DFT results

Compound  System  Theory  Remark  Mean reaction energy (from zero up to this coverage) [eV]
Br adsorbed on clean Al(110), coverage 13.3 nm⁻²  reaction Br(g) → Br(surface), cell area 0.90 nm²  RPBE//r2SCAN+rVV10  r2SCAN+rVV10 missed its lab check; a rebuilt layer, which a real surface needn't reach  -2.62